Simulation summary

We ran DFT (r2SCAN) on a (10-11)-oriented surface of Zr-Co-Sn compound Zr2Co3Sn2 (No. 160) (terminated by a half layer of Sn over Co, Zr, Co, Sn and Co) and found that its electron work function is 4.01 eV. We ran DFT (r2SCAN) on a (001)-oriented surface of magnesium chromium iridium boride (Mg2CrIr5B2) (No. 127) (terminated by Mg2CrB2 over 5 Ir) and found that its electron work function is 3.32 eV. When the (10-10) surface of Nb2GaC MAX phase (P63/mmc) (ending in Nb2Ga over Nb2Ga) is calculated with DFT (r2SCAN), the electron work function is 3.99 eV. When a (001)-oriented surface of Er-Ru-In compound Er2RuIn (No. 123) (terminated by In over Er) is calculated with DFT (r2SCAN), the electron work function is 3.81 eV. We ran r2SCAN+rVV10 on the (0001) surface of LiTi3S6 (P-3m1) (ending in S over Ti and S) and found that its electron work function is 5.53 eV. When the (10-11) surface of YScMg2Ag4 (R-3m) (ending in Y over Ag) is calculated with DFT (r2SCAN), the electron work function is 3.02 eV. We ran DFT (r2SCAN) on the (20-1) surface of HfZr5N5 (C2/m) (ending in HfZr2N3 over Zr3N2) and found that its electron work function is 2.28 eV. When a (0001)-oriented surface of scandium tin silicide (Sc5Sn3Si) (No. 193) (terminated by a half layer of Sc2Si over Sc3Sn3) is calculated with DFT (r2SCAN), the electron work function is 3.30 eV. We ran DFT (r2SCAN) on the (10-10) surface of CaZn5 (P6/mmm) (ending in half a plane of Zn over 2 Zn) and found that its electron work function is 4.22 eV. We ran DFT (r2SCAN) on a (0001)-oriented surface of titanium chromium aluminum carbide (TiCr3Al2C2) (No. 156) (terminated by Ti over C) and found that its electron work function is 4.69 eV. When the (010) surface of Pr5Ni6In11 (Cmmm) (ending in Ni over 2 Ni) is calculated with DFT (r2SCAN), the electron work function is 3.99 eV. We ran DFT (r2SCAN) on the (001) surface of ScRhGe (Pnma) (ending in Sc over Ge) and found that its electron work function is 3.04 eV. When a (100)-oriented surface of D03 LaMg3 (terminated by LaMg over 2 Mg) is calculated with DFT (r2SCAN), the electron work function is 3.10 eV. We ran DFT (r2SCAN) on a (001)-oriented surface of RhPS (No. 29) (terminated by P over Rh) and found that its electron work function is 5.32 eV. When a (103)-oriented surface of Sc-Zr-Ru compound ScZr2Ru3 (No. 123) (terminated by ScZr2Ru3 over ScZr2Ru3) is calculated with DFT (r2SCAN), the electron work function is 4.10 eV. When a (001)-oriented surface of erbium rhodium silicide (ErRh2Si2) (No. 139) (terminated by Er over Si) is calculated with DFT (r2SCAN), the electron work function is 2.84 eV. When a (110)-oriented surface of Sc5Sb4Te (No. 87) (terminated by ScTe over ScSb) is calculated with r2SCAN+rVV10, the electron work function is 3.38 eV. We ran r2SCAN+rVV10 on a (101)-oriented surface of copper zinc gallium telluride (Cu2ZnGaTe4) (No. 121) (terminated by Te over Cu, Te and Ga) and found that its electron work function is 5.38 eV. When a (001)-oriented surface of chromium boride (Cr5B3) (No. 140) (terminated by a half layer of B over 2 Cr) is calculated with DFT (r2SCAN), the electron work function is 4.75 eV. As measured, Cr5B3 (I4/mcm) has a work function of 2.74 eV (298 K). We ran DFT (r2SCAN) on the (100) surface of PuSi (Pnma) (ending in Pu over Si) and found that its electron work function is 2.28 eV. We ran DFT (r2SCAN) on a (001)-oriented surface of fct CoPt (terminated by Co over Pt) and found that its electron work function is 4.40 eV. When the (101) surface of TbV4Fe8 (I4/mmm) (ending in Fe over TbV2Fe2) is calculated with DFT (r2SCAN), the electron work function is 4.04 eV. We ran DFT (r2SCAN) on a (110)-oriented surface of cubic Laves phase GdAl2 (terminated by a half layer of Al over GdAl) and found that its electron work function is 3.96 eV. When a (110)-oriented surface of Dy-Zn compound DyZn12 (No. 139) (terminated by a half layer of Zn over 2 Zn and DyZn2) is calculated with DFT (r2SCAN), the electron work function is 4.28 eV.